Simulation summary

Ni-Zn-In compound Ni6ZnIn in P4/mmm, tetragonal / r2SCAN meta-GGA / absorptive part of the interband relative permittivity at 3 eV: 8.4 / absorptive part of the interband relative permittivity at 5 eV: 7.2
Ca2AgAuP2 in P-6m2 / r2SCAN meta-GGA / absorptive part of the interband relative permittivity at 3 eV: 16 / absorptive part of the interband relative permittivity at 5 eV: 7.4
Zn-Ga-Sn compound Zn4GaSn in F-43m, cubic / r2SCAN meta-GGA / absorptive part of the interband relative permittivity at 3 eV: 5.4 / absorptive part of the interband relative permittivity at 5 eV: 1.1
Sc-Ni-Cu compound Sc2NiCu3 in R-3m, rhombohedral / r2SCAN meta-GGA / absorptive part of the interband relative permittivity at 3 eV: 12 / absorptive part of the interband relative permittivity at 5 eV: 7.2
W-Mn-Co-Ir compound WMnCoIr in Pmmm, orthorhombic / r2SCAN meta-GGA / absorptive part of the interband relative permittivity at 3 eV: 27 / absorptive part of the interband relative permittivity at 5 eV: 9.5
La-Ni-Pt compound La4Ni3Pt in Pmm2, orthorhombic / r2SCAN meta-GGA / absorptive part of the interband relative permittivity at 0.5 eV: 44 / absorptive part of the interband relative permittivity at 0.75 eV: 27 / absorptive part of the interband relative permittivity at 1 eV: 20 / absorptive part of the interband relative permittivity at 1.25 eV: 21 / absorptive part of the interband relative permittivity at 1.5 eV: 23 / absorptive part of the interband relative permittivity at 2 eV: 21
W-Pd-Au compound WPd4Au in Pmmm, orthorhombic / r2SCAN meta-GGA / absorptive part of the interband relative permittivity at 0.5 eV: 56 / absorptive part of the interband relative permittivity at 0.75 eV: 46 / absorptive part of the interband relative permittivity at 1 eV: 47 / absorptive part of the interband relative permittivity at 1.25 eV: 44 / absorptive part of the interband relative permittivity at 1.5 eV: 42 / absorptive part of the interband relative permittivity at 2 eV: 31
Ba-Pd-In-Sn compound Ba2Pd4InSn3 in P-4m2, tetragonal / r2SCAN meta-GGA / absorptive part of the interband relative permittivity at 3 eV: 5.4 / absorptive part of the interband relative permittivity at 5 eV: 5.9
Ba-In-Ga-Al compound Ba2In4GaAl3 in P-4m2, tetragonal / r2SCAN meta-GGA / absorptive part of the interband relative permittivity at 0.5 eV: 40 / absorptive part of the interband relative permittivity at 0.75 eV: 31 / absorptive part of the interband relative permittivity at 1 eV: 21 / absorptive part of the interband relative permittivity at 1.25 eV: 23 / absorptive part of the interband relative permittivity at 1.5 eV: 28 / absorptive part of the interband relative permittivity at 2 eV: 28
holmium nickel arsenide (Ho2NiAs2) in P63/mmc, hexagonal / r2SCAN meta-GGA / absorptive part of the interband relative permittivity at 0.5 eV: 1.7 / absorptive part of the interband relative permittivity at 0.75 eV: 7.7 / absorptive part of the interband relative permittivity at 1 eV: 15 / absorptive part of the interband relative permittivity at 1.25 eV: 24 / absorptive part of the interband relative permittivity at 1.5 eV: 17 / absorptive part of the interband relative permittivity at 2 eV: 9.2
Ta3V8Al in P3m1 / r2SCAN meta-GGA / absorptive part of the interband relative permittivity at 3 eV: 22 / absorptive part of the interband relative permittivity at 5 eV: 12
Mg-Au compound Mg3Au2 in P-3m1, trigonal / r2SCAN meta-GGA / absorptive part of the interband relative permittivity at 3 eV: 7.8 / absorptive part of the interband relative permittivity at 5 eV: 3.8
Ba-Au-Zn compound Ba4AuZn in P4/mmm, tetragonal / r²SCAN+rVV10 / absorptive part of the interband relative permittivity at 0.5 eV: 29 / absorptive part of the interband relative permittivity at 0.75 eV: 28 / absorptive part of the interband relative permittivity at 1 eV: 27 / absorptive part of the interband relative permittivity at 1.25 eV: 22 / absorptive part of the interband relative permittivity at 1.5 eV: 16 / absorptive part of the interband relative permittivity at 2 eV: 8.3
Ag-In-Ga compound Ag2InGa6 in C2/m, monoclinic / r2SCAN meta-GGA / absorptive part of the interband relative permittivity at 0.5 eV: 116 / absorptive part of the interband relative permittivity at 0.75 eV: 98 / absorptive part of the interband relative permittivity at 1 eV: 73 / absorptive part of the interband relative permittivity at 1.25 eV: 51 / absorptive part of the interband relative permittivity at 1.5 eV: 48 / absorptive part of the interband relative permittivity at 2 eV: 30
lanthanum nickel rhodium arsenide (La2NiRh3As4) in P-4m2, tetragonal / r2SCAN meta-GGA / absorptive part of the interband relative permittivity at 3 eV: 10 / absorptive part of the interband relative permittivity at 5 eV: 9.3
Nb-Mn-Pt compound NbMnPt2 in P4/mmm, tetragonal / r2SCAN meta-GGA / absorptive part of the interband relative permittivity at 3 eV: 27 / absorptive part of the interband relative permittivity at 5 eV: 8.8
Zr2CuAu3Al2 in P3m1 / r2SCAN meta-GGA / absorptive part of the interband relative permittivity at 0.5 eV: 39 / absorptive part of the interband relative permittivity at 0.75 eV: 18 / absorptive part of the interband relative permittivity at 1 eV: 18 / absorptive part of the interband relative permittivity at 1.25 eV: 23 / absorptive part of the interband relative permittivity at 1.5 eV: 23 / absorptive part of the interband relative permittivity at 2 eV: 21
palladium rhodium selenide (Pd2RhSe4) in P-1, triclinic / r2SCAN meta-GGA / absorptive part of the interband relative permittivity at 3 eV: 11 / absorptive part of the interband relative permittivity at 5 eV: 4.8
WPd6Cu in P4/mmm / r2SCAN meta-GGA / absorptive part of the interband relative permittivity at 0.5 eV: 36 / absorptive part of the interband relative permittivity at 0.75 eV: 46 / absorptive part of the interband relative permittivity at 1 eV: 55 / absorptive part of the interband relative permittivity at 1.25 eV: 60 / absorptive part of the interband relative permittivity at 1.5 eV: 48 / absorptive part of the interband relative permittivity at 2 eV: 47
Sc-Cu-Al compound ScCuAl2 in Cmcm, orthorhombic / r2SCAN meta-GGA / absorptive part of the interband relative permittivity at 3 eV: 15 / absorptive part of the interband relative permittivity at 5 eV: 12
Ti-Ni-Zn compound Ti4NiZn5 in P4/mmm, tetragonal / r2SCAN meta-GGA / absorptive part of the interband relative permittivity at 0.5 eV: 57 / absorptive part of the interband relative permittivity at 0.75 eV: 40 / absorptive part of the interband relative permittivity at 1 eV: 27 / absorptive part of the interband relative permittivity at 1.25 eV: 21 / absorptive part of the interband relative permittivity at 1.5 eV: 21 / absorptive part of the interband relative permittivity at 2 eV: 16
Sr-Mg-Pd compound Sr3Mg4Pd4 in Immm, orthorhombic / r2SCAN meta-GGA / absorptive part of the interband relative permittivity at 3 eV: 6.9 / absorptive part of the interband relative permittivity at 5 eV: 2.3
Sc-Zn-Ga compound Sc4Zn2Ga5 in P2/m, monoclinic / r2SCAN meta-GGA / absorptive part of the interband relative permittivity at 0.5 eV: 94 / absorptive part of the interband relative permittivity at 0.75 eV: 52 / absorptive part of the interband relative permittivity at 1 eV: 29 / absorptive part of the interband relative permittivity at 1.25 eV: 19 / absorptive part of the interband relative permittivity at 1.5 eV: 17 / absorptive part of the interband relative permittivity at 2 eV: 16
Sr-Co-Zn compound SrCoZn3 in Pm-3m, cubic / r2SCAN meta-GGA / absorptive part of the interband relative permittivity at 3 eV: 12 / absorptive part of the interband relative permittivity at 5 eV: 6.0